Simulation summary

[rSCAN] trigonal Cd2Bi2Te5 in P-3m1, No. 164 (remark: doubtful): density of states within about 0.2 eV of the Fermi energy = 0.063 states/eV per atom